According to r2SCAN with HSE06 band edges, Ce at the Mg position (Ce_Mg) in MgCN2 (R-3m) (in the growth regime where the defect forms most readily) has a defect formation energy with E_F halfway between the VBM and CBM of 1.77 eV.